First-principles data

Formula & Space group & Case & Theory & Remark & Result \\
\hline
amorphous InGaZnO4 of low density (5.53 g/cm³) & - & O atom (bonded to 2 In and 1 Ga; 3.01 Å from the defect) at an O vacancy holding one H (charge -1; as H on metal; the missing O was bonded to 2 In, 1 Ga and 1 Zn; nearest metals Zn at 1.6 Å, In at 2.0 Å, In at 2.7 Å, Ga at 3.3 Å and Zn at 3.4 Å) & LAK on r2SCAN geometries & such values missed their lab check; a learned potential made the glass; metals trap two of the electrons, and in HSE06 such forms are almost never as stable as charge +1; includes a lasting rearrangement of the glass & quadrupole coupling C_Q of ¹⁷O 3.70 MHz \\
O vacancy decorated with NH near the interface of amorphous Al$_{2}$O$_{3}$ on amorphous In$_{3}$GaZn$_{2}$O$_{8}$ & - & at a depth of 0.4 Å in amorphous In$_{3}$GaZn$_{2}$O$_{8}$ from interface 1 & r2SCAN meta-GGA & one site in one model; a lower structure may be missing; not checked against measurements & binding energy (positive if bound) relative to a free NH radical (charge +2 before and after) 1.86 eV; binding energy (positive if bound) relative to a free NH radical (Fermi level at the CBM of amorphous In3GaZn2O8) 3.16 eV \\
3C-SiC & - & Ag on the Si site & r2SCAN meta-GGA & this charge state isn't settled & distance from the Ag atom to its nearest neighbour, C (charge +1) 2.11 Å; displacement of the Ag atom from the lattice site (charge +1) 0.00 Å \\
amorphous Si3N4 with 4.3 NH2 and 4.3 NH per nm² & - & trichloro(propyl)silane adsorbed, 1.16 nm² cell & optB88-vdW//r2SCAN+rVV10 & not checked against measurements; one patch of a glass that a learned potential made; the slab has a lower form & molecular adsorption energy (negative if bound) -0.82 eV \\
wurtzite GaN & P6$_{3}$mc & complex formed by a missing Ga atom and Ge on the Ga site, charge +1, spin 3/2, about C1 symmetry, nucleus: Ge with 4 N at 1.81 to 1.90 Å, part of the defect, 5.13 Å from the atom with the most spin & HSE06 hybrid DFT & the ground state is unsure & quadrupole coupling eQVzz/h of ⁷³Ge 31.7 MHz; field-gradient asymmetry η 0.20; net spin on the atom (in its Voronoi cell) -0.001 electrons; net s spin on the atom (in its PAW sphere) -0.001 electrons; net p spin on the atom (in its PAW sphere) -0.001 electrons; net d spin on the atom (in its PAW sphere) 0.001 electrons \\
clean W(110) surface & - & Ru atom (bonded to 7 C, and to W of the surface) of intact adsorbed tricarbonyl(2,3-dimethylbutadiene)ruthenium, adsorbed at a surface density of 0.88 × 10¹⁴ per cm² & RPBE ΔSCF on r2SCAN+rVV10 geometries & its lab check passed, but had no case like this; its calibration, in a metal, may not carry over; at best metastable, as a reacted form is lower; less sure for a transition metal in a compound & core-level Ru 3d5/2 binding energy (from the Fermi level, calibrated to one measured line) 280.72 eV \\
gas-phase reaction MoO2Br2 + SiH(NH2)3 → MoH(O)(OSi(NH2)3)Br2 & - & second reactant: a molecular model of a hydride on nitride; surface modeled: silicon nitride & PW6B95-D3(BJ)//ωB97X-D3(BJ) (ωB97X-V for some structures) & not checked against measurements; another of the model's groups binds in the highest saddle, which may lie too low & activation enthalpy at 298 K (from separated reactants, singlet path) 6.7 kJ/mol \\
vapor-phase ligand metathesis of Ta(CH$_{3}$)$_{3}$Cl$_{2}$ with Si$_{2}$H$_{6}$ giving TaH(CH$_{3}$)$_{2}$Cl$_{2}$ and CH$_{3}$SiH$_{2}$SiH$_{3}$ & - & - & r2SCAN-D4//ωB97X-D3(BJ) & not checked against measurements & activation enthalpy at 298 K (from separated reactants, singlet path) 110.4 kJ/mol \\
C & Fd-3m & B_C at the ISF on the (111) plane, charge state -1, relative to its bulk site & HSE06 on r2SCAN geometries (VASP) & not checked against measurements & site energy (0.3 Å from the fault's middle, in hexagonal stacking) -0.105 eV; site energy (1.8 Å from the fault's middle, in hexagonal stacking) -0.074 eV \\
Ge(100)-(2×1), with one OH and one H on each dimer, and every OH on the same side of the row & - & band of the bend of OH bonded to Ge (4 modes per cell), 1.3 nm² cell & r2SCAN+rVV10 & - & harmonic wavenumber (intensity-weighted mean) 953 cm-1; harmonic wavenumber with D in place of H 706 cm-1 \\
baddeleyite-type HfO$_{2}$ & - & Mn on the Hf site, charge -2, spin 5/2, about C1 symmetry, nucleus: O with 3 Hf at 2.10 to 2.19 Å and 1 Mn at 2.22 Å, 2.22 Å from the atom with the most spin, mean of 2 alike & PBEsol on HSE06 geometries & - & isotropic ¹⁷O hyperfine coupling a -6.61 MHz; axial ¹⁷O hyperfine coupling b (A∥ = a + 2b) -0.96 MHz; quadrupole coupling eQVzz/h of ¹⁷O -0.69 MHz; net spin on the atom (in its Voronoi cell) 0.046 electrons \\
Pd$_{3}$Si & Pnma & r2SCAN-optimized geometry with lattice parameters c < a < b & LAK & - & product ρλ of resistivity and mean free path (constant mean free path, along a) 31.5 ×10⁻¹⁶ Ω m²; product ρλ of resistivity and mean free path (constant mean free path, along b) 27.4 ×10⁻¹⁶ Ω m²; product ρλ of resistivity and mean free path (constant mean free path, along c) 34.4 ×10⁻¹⁶ Ω m²; product ρλ of resistivity and mean free path (constant mean free path, from the conductivity's mean over directions) 30.8 ×10⁻¹⁶ Ω m² \\
N on O's site in amorphous In2O3 & - & at an O site originally bonded to In at 2.12 Å, In at 2.12 Å, In at 2.18 Å, In at 2.25 Å, Fermi level at the conduction band minimum, against ½N2 and ½O2 & HISS & a learned potential made the glass; not checked against measurements, and a related check on crystals missed; one site in one model & formation energy (charge +1) 6.04 eV; formation energy (charge -1) 3.87 eV \\
CCCHCHCHCHCO* on Cu(111) & - & - & RPBE//rev-vdW-DF2 & the same calculation in rev-vdW-DF2 missed its lab check & formation energy (against CH4(g), H2O(g) and H2(g)) 12.77 eV \\
a-InGaO (In:Ga = 3:1) & - & In atom (neighbours O at 2.05, 2.10, 2.11, 2.11 and 2.22 Å; nearest metal In at 3.16 Å; 4.99 Å from the defect) at an O vacancy (charge +1; the missing O was bonded to 2 In and 2 Ga; nearest metals Ga at 1.8 Å, Ga at 2.2 Å, In at 2.5 Å, In at 2.6 Å and In at 3.6 Å) & HSE06 on r2SCAN geometries & a learned potential made the glass; it may ionize in a larger cell; this form is never the stable one in HSE06 & net s spin on the atom (in its PAW sphere) 0.007 electrons; net p spin on the atom (in its PAW sphere) 0.002 electrons; net d spin on the atom (in its PAW sphere) 0.001 electrons \\
H_i in a-In-Zn-O (In:Zn = 1:1) & - & independent structural model 7 with 162 atoms & HSE06 (relaxed in HSE06) + transition-state theory with r2SCAN prefactors & a learned potential made the glass; the activation energy is too high, to judge by measurements & activation energy of the defect's diffusivity (charge +1, 100 to 400 °C) 1.15 eV; log10 of the diffusivity's Arrhenius prefactor in cm²/s (charge +1, 100 to 400 °C) -1.5 \\
layered hexagonal (held flat) GaN with As on 8.33% of the anion sites & - & unstrained Ga$_{48}$N$_{44}$As$_{4}$ supercell & r2SCAN+rVV10 & - & mean Bader charge of Ga 1.62 e; mean Bader charge of N -1.67 e; mean Bader charge of As -1.03 e \\
one Ag atom on free-standing pristine graphene, at 2% biaxial tension & - & - & rev-vdW-DF2 on r2SCAN+rVV10 geometries & the same calculation in r2SCAN+rVV10 missed its lab check & binding energy (at its deepest site, against the free atom, positive if bound) 0.17 eV; energy relative to the free atom (at the transition state for passing through) 10.53 eV \\
bare Mo(110) & - & Si atom (in C5H15N2Si; bonded to 2 N and C, and to 2 Mo of the surface) of reacted SiMe2(NMe2)2 (split into C5H15N2Si (on Mo) and CH3 (on Mo)), coverage 0.89 per nm² & r2SCAN ΔSCF on r2SCAN+rVV10 geometries & not checked against measurements; other products may be lower & core-level Si 2p3/2 binding-energy shift (relative to Si bonded to 2 N and 2 C in gaseous SiMe2(NMe2)2, after adding the adsorbate-free surface's work function) -1.00 eV; initial-state part of the Si 2p3/2 shift (relative to Si bonded to 2 N and 2 C in gaseous SiMe2(NMe2)2, after adding the adsorbate-free surface's work function) 1.64 eV; final-state (screening) part of the Si 2p3/2 shift (relative to Si bonded to 2 N and 2 C in gaseous SiMe2(NMe2)2, after adding the adsorbate-free surface's work function) -2.64 eV \\
bare MgO(100) & - & etch step *OH + *OH → *O + H2O(g) (H2O forming from OH and a neighbouring OH; once the site has reacted with 2 HF), 1.41 nm² cell & r2SCAN+rVV10 & the saddle covers only a later part of the step; so low a frequency is only rough & lower bound on the transition state's imaginary frequency 107 cm-1 \\
the gas-phase reaction HN(CH3)2 + SiF(OSiH3)3 → HF + Si(OSiH3)3(N(CH3)2) & - & second reactant: a molecular model of a fluoride; surface modeled: silica & r2SCAN-D4//ωB97X-D3(BJ) & not checked against measurements; the saddle lies below the separated products & activation enthalpy at 298 K (from separated reactants, singlet path) 50.1 kJ/mol \\
Pt_i (intralayer) in free-standing monolayer 2H-MoS$_{2}$ & - & - & HSE06 hybrid DFT & the same atoms are lower as another defect; a hybrid suits the metal reservoir poorly; not checked against measurements & formation energy when neutral (from fcc Pt) 7.16 eV \\
the reaction SiClCH3* → SiCH3* + Cl* on Ru(0001) & - & - & harmonic transition-state theory on r2SCAN+rVV10//rev-vdW-DF2 & the same calculation in rev-vdW-DF2 missed its lab check on barriers & log10 of the forward rate constant in s⁻¹ (200 °C) 12.3; log10 of the forward rate constant in s⁻¹ (300 °C) 12.3; log10 of the forward rate constant in s⁻¹ (400 °C) 12.3; log10 of the backward rate constant in s⁻¹ (300 °C, per site at unit coverages) 4.9 \\
non-crystalline SiO$_{2}$ with 4.1 surface OH groups per square nanometer & - & reaction O-H* + Ru(tmm)(CO)3 → O-Ru(CO)3(tmm·H)* (Ru(tmm)(CO)3 = tricarbonyl(trimethylenemethane)ruthenium) at a full inhibitor layer of HCOOH (bound by HCOOH + OH* → CHO2* + H2O; 4.1 per nm²), less one molecule per cell,, slab cell with a surface area of 1.45 nm² & rev-vdW-DF2//r2SCAN+rVV10 & not checked against measurements; one patch of a glass that a learned potential made; the slab has a lower form & transition-state energy (relative to the separated reactants) 0.82 eV; activation barrier (from the adsorbed state) 1.28 eV; shift of the transition-state energy by the inhibitor (inhibited less uninhibited surface, each at its best site) 0.58 eV; reaction energy (from the separated reactants to the adsorbed products) 0.06 eV \\
Si(OH)$_{3}$-OSiH$_{3}$ + HF$_{2}$⁻ + NH$_{4}$⁺ reaction (aqueous, Si-O cleavage, SiO$_{2}$ cluster model) & - & with 3 extra water molecules treated explicitly, 1 mol L⁻¹ preassembled etchant, via an associative pathway & ωB97M-V/SMD//B3LYP-D4 & this method missed its lab check & electronic energy of the product complex relative to the separated reactants -56.2 kJ/mol \\
amorphous In-Zn oxide (In:Zn = 1:3) & - & In atom (bonded to 6 O; 3.83 Å from the defect) at an O vacancy holding two H (charge +2; as one H on metal and a hydroxyl; the missing O was bonded to 2 In and 2 Zn; nearest metals Zn at 1.8 Å, Zn at 2.3 Å, In at 2.5 Å, In at 2.6 Å and Zn at 2.8 Å) & LAK on r2SCAN geometries & such values missed their lab check, which had only other elements; a learned potential made the glass & quadrupole coupling C_Q of ¹¹⁵In -80 MHz \\
oxygen-deficient Gd-doped rutile TiO$_{2}$ (2 Ti-site Gd and 1 O vacancy in 12 f.u.) & - & most favorable arrangement found, P1 symmetry, no external stress & DFT (PBEsol) & not checked against measurements; the rutile cell is partly reconstructed; the rutile cell can't hold a distortion that may lower it & lowest zone-center optical phonon (35-atom cell, no LO-TO splitting) 40 cm-1; highest zone-center optical phonon (35-atom cell, no LO-TO splitting) 827 cm-1 \\
Si2N2O & Cmc21 & O on N's site next to a vacancy of N, charge 0 & r2SCAN meta-GGA & the vacancy's electrons may be shared out unevenly & Bader charge of Si (one atom 1.3 Å from the defect's centre) 1.89 e; Bader charge of O (one atom 1.5 Å from the defect's centre) -1.63 e; Bader charge of Si (one atom 1.9 Å from the defect's centre) 2.28 e; Bader charge of O (one atom 2.2 Å from the defect's centre) -1.63 e; Bader charge of N (one atom 2.3 Å from the defect's centre) -2.27 e; Bader charge of Si (one atom 2.4 Å from the defect's centre) 3.16 e \\
gas-phase reaction Mg(OiPr)2 → Mg(OH)(OiPr) + propene & - & - & PBE0-D3(BJ) & - & magnitude of the transition state's imaginary frequency 1220 cm-1; C-H distance in the transition state (breaking bond) 1.636 Å; O-C distance in the transition state (breaking bond) 1.576 Å; O-H distance in the transition state (forming bond) 1.101 Å \\
polar orthorhombic (Pca21) Hf0.5Zr0.5O2 with La on 6.25% of the cation sites, Ga on 6.25% of the cation sites and compensating vacancies on 3.12% of the O sites & - & stress-free, one quasi-random Hf14Zr14La2Ga2O62 cell, uniform polarization reversal with the polar and spacer layers swapping roles & DFT-LDA & the same calculation in r2SCAN+rVV10 missed its lab check; real films switch at far lower fields & intrinsic coercive field from the path's steepest slope (forward) 9.1 MV/cm; intrinsic coercive field from the path's steepest slope (backward) 5.5 MV/cm \\
Hf$_{0.5}$Zr$_{0.5}$O$_{2}$ with the monoclinic P21/c structure, Ca acceptors on 6.25% of the cation sublattice, O-site vacancies (3.12%) providing charge compensation & - & σ = 0, single SQS configuration, Hf$_{15}$Zr$_{15}$Ca$_{2}$O$_{62}$ & r2SCAN meta-GGA & not checked against measurements & shortest edge of the pseudocubic cell 5.148 Å; middle edge of the pseudocubic cell 5.221 Å; longest edge of the pseudocubic cell 5.322 Å \\
diamond cubic Si & Fd-3m & complex formed by an O interstitial defect and a substitutional Al atom, charge -1, atom: Si with 3 Si at 2.30 to 2.34 Å, 1 Al at 2.40 Å and 1 O at 2.95 Å, 2.4 Å from the defect & PBEsol ΔSCF on r2SCAN geometries & such values missed their lab check; one k-point can split like atoms by about 0.3 eV; the frozen core may make Si's shifts 10 to 20% too large & core-level Si 2p binding-energy shift (relative to the perfect crystal) -0.96 eV \\